Simulation summary

With PET-OMat-S (machine-learned potential), we obtain for AlGaLi<sub>2</sub>Te<sub>4</sub> (Pc, #7) a ΔH<sub>f</sub> of -0.68 eV atom⁻¹.

Calculations on GeInLiSe<sub>4</sub> (I-4, #82) with PET-OMat-S (machine-learned potential) yield an isotropic shear modulus μ (Hill approximation) of 13.29 GPa, an aggregate Young's modulus Y (VRH) of 32.88 GPa, a single-crystal elastic constant C11 of 32.58 GPa, a single-crystal elastic constant C12 of 11.22 GPa, a single-crystal elastic constant C13 of 17.11 GPa and a single-crystal elastic constant C33 of 31.87 GPa.

With DFT (r2SCAN), we obtain for SrHg2Sn2 (P21/m) a ΔH<sub>f</sub> of -0.35 eV atom⁻¹.

With PET-OMAD-S+D3(BJ) (machine-learned potential), we obtain for AsCCl (I4mm, #107) (under an applied pressure of 1.5 GPa) a volume per atom of 26.3 A^3/atom.

With DFT (PBEsol), we obtain for ordered V<sub>3</sub>Te<sub>0.5</sub>Se<sub>0.5</sub> (P3, #143) a volume per atom of 13.5 A^3/atom.

Calculations on GaS<sub>2</sub>SbSe (Cm, #8) with DFT (PBEsol) yield a computed band gap E<sub>g</sub> of 0.71 eV.

Calculations on MoPt<sub>3</sub> (Pm-3m, #221) ((001) plane strained biaxially by +0.75%) with DFT (r2SCAN) yield a magnetic moment per atom of 0.53 μB per atom.

With AM05, we obtain for HfFe2O (Cmmm) (spins parallel) a maximum atom-resolved spin moment of 2.533 μ_B.

Calculations on AgBiF<sub>6</sub>Rb<sub>2</sub> (Fm-3m, #225) (constrained to the Rb<sub>2</sub>AgYF<sub>6</sub> lattice) with hybrid DFT (HSE06) yield a computed band gap E<sub>g</sub> of 4.01 eV.

Calculations on CuGa<sub>3</sub> (Cmmm, #65) with r2SCAN-L yield a mean density of states in a window of roughly ±0.2 eV centred on E<sub>F</sub> of 0.370 states/eV per atom and an average v<sub>F</sub> of 11.24 10⁵ m/s.

Calculations on Cu<sub>7</sub>NaO<sub>4</sub> (C2/m, #12) with AM05 yield a m<sub>h</sub>* (harmonic average over directions) of 1.043 m0.

Calculations on Ag<sub>6</sub>Si<sub>2</sub>Sr (P4/mmm, #123) (constrained to the CaAg<sub>6</sub>Si<sub>2</sub> lattice) with hybrid DFT (HSE06) (remark: doubtful) yield a transverse elastic wave velocity in the polycrystal of 2.236 km s⁻¹ and a Debye temperature from elastic wave velocities of 280.9 K.

With DFT (PBEsol), we obtain for NbRb<sub>2</sub>S<sub>4</sub>V (P-6m2, #187) a ΔH<sub>f</sub> of -1.12 eV atom⁻¹.

With DFT (PBEsol), we obtain for Al<sub>2</sub>MoO<sub>6</sub> (P-31m, #162) a m<sub>h</sub>* (harmonic average over directions) of 0.774 m0, an isotropic shear modulus μ (Hill approximation) of 167.0 GPa, an aggregate Young's modulus Y (VRH) of 409.5 GPa, a single-crystal elastic constant C11 of 448.1 GPa and a single-crystal elastic constant C12 of 142.8 GPa.

With TM, we obtain for RhTiV (P2/c, #13) (under an applied pressure of 20 GPa) a mean density of states in a window of roughly ±0.4 eV centred on E<sub>F</sub> of 0.932 states/eV per atom.

With SevenNet-0 (machine-learned potential), we obtain for NiTi<sub>4</sub> (I4/m, #87) a ΔH<sub>f</sub> of -0.21 eV atom⁻¹.